DFT results

Ga2 Hf1 Mg2 Rh2 Zr1 [#115] | DFT (r2SCAN) | DOS within ~0.4 eV of EF 0.418 states/eV per atom | mixing energy relative to MgHfRhGa and MgZrRhGa in the F-43m structure -0.756 meV atom⁻¹
orthorhombic Cu2GeSe3, P substituting for Se (next to 3 Cu and 1 Ge), 1 out of 15 | hybrid DFT (HSE06) | DOS within ~0.4 eV of EF 0.122 states/eV per atom
Co1 Fe6 Mn6 Ni2 [#8] | DFT (r2SCAN) (remark: doubtful: the cell isn't fully relaxed) | DOS within ~0.4 eV of EF 0.637 states/eV per atom | spin polarisation in the vicinity of the Fermi level -48.83 % | highest spin moment of any atom 3.598 Bohr magnetons | mixing energy relative to Mn2Fe2Ni and Mn2Fe2Co in the R3m structure -438.8 meV atom⁻¹
Co1 Ir6 Ru5 [#71] | DFT (r2SCAN) | DOS within ~0.4 eV of EF 0.922 states/eV per atom | spin polarisation in the vicinity of the Fermi level -6.85 % | highest spin moment of any atom 1.915 Bohr magnetons
Co4 Cu1 Ni2 [#156], Ru substituting for Co (site 6 of 8), 12.5% Ru-doped | HISS | DOS within ~0.4 eV of EF 0.312 states/eV per atom | spin polarisation in the vicinity of the Fermi level -31.18 % | highest spin moment of any atom 2.117 Bohr magnetons
Pd1 Pt1 Sn4 [#123] | OFR2 | DOS within ~0.4 eV of EF 0.382 states/eV per atom
S3 Ti1 V1 [#11] | BEEF-vdW | DOS within ~0.4 eV of EF 0.694 states/eV per atom
Al1 Nb2 Sb3 [#115], neutral He interstitial defect, 24-atom supercell | hybrid DFT (HSE06) | DOS within ~0.4 eV of EF 0.179 states/eV per atom
Ge1 Zr2 [#157], neutral vacant Ge site (site 2 of 2), 27-atom supercell | r2SCAN+rVV10 | DOS within ~0.4 eV of EF 0.695 states/eV per atom
Ce1 Mg1 Sn2 [#121] | TASK | DOS within ~0.4 eV of EF 0.652 states/eV per atom | spin polarisation in the vicinity of the Fermi level 72.84 % | highest spin moment of any atom 0.941 Bohr magnetons
Ir1 Ni1 Se4 [#12], S substituting for Se (next to 2 Ir and 1 Ni), 1 out of 24 | HSE03 | DOS within ~0.4 eV of EF 0.322 states/eV per atom
Nb1 Ni2 Rh1 [#59], Ru substituting for Rh, 1 out of 8 | r2SCAN+rVV10 | DOS within ~0.4 eV of EF 0.642 states/eV per atom
TiNbCN [C2/m], Mn substituting for Ti (next to 5 C and 1 N), 1 in 12 | r2SCAN+rVV10 | DOS within ~0.4 eV of EF 0.369 states/eV per atom | spin polarisation in the vicinity of the Fermi level 4.09 % | total spin moment per cell 3.871 Bohr magnetons | highest spin moment of any atom 3.354 Bohr magnetons
Mo1 S3 Se1 V1 [#25], neutral S on the Se site, 24-atom supercell | rVV10 | DOS within ~0.4 eV of EF 0.576 states/eV per atom
As1 In4 S4 Sb3 Sn4 [#160] | DFT (r2SCAN) | DOS within ~0.4 eV of EF 0.088 states/eV per atom | mixing energy relative to InSbSnS and InAsSnS in the R3m structure 2.254 meV atom⁻¹
AgGa7 [Fm-3m] | DFT (LDA) (remark: doubtful) | DOS within ~0.4 eV of EF 0.417 states/eV per atom
Ti2TaSb [P42/mmc] | DFT (r2SCAN) | DOS within ~0.4 eV of EF 1.215 states/eV per atom
rutile-type RuO2, P substituting for Ru, 25% P-doped | DFT-PBEsol | DOS within ~0.4 eV of EF 0.349 states/eV per atom
Hf1 Mo3 Se2 Te6 [#156], Bi substituting for Te (site 5 of 6), 1 out of 24 | rVV10 | DOS within ~0.4 eV of EF 0.378 states/eV per atom
Ca2 Pt3 Rh1 Sn4 [#115], neutral vacant Pt site (4-fold site), 30-atom supercell | hybrid DFT (HSE06) | DOS within ~0.4 eV of EF 0.361 states/eV per atom
Ca1 La1 Rh2 [#123], neutral vacant La site, 32-atom supercell | DFT-PBEsol | DOS within ~0.4 eV of EF 0.518 states/eV per atom
Cu4 Mg1 Sc1 [#216] | DFT (LDA) | DOS within ~0.4 eV of EF 0.495 states/eV per atom
In1 Pt4 Sc3 [#166] | DFT-PBEsol | DOS within ~0.4 eV of EF 0.514 states/eV per atom
P6 Pd5 Pt1 Sr4 [#71], neutral vacant Pd site (site 3 of 3), 32-atom supercell | HISS | DOS within ~0.4 eV of EF 0.216 states/eV per atom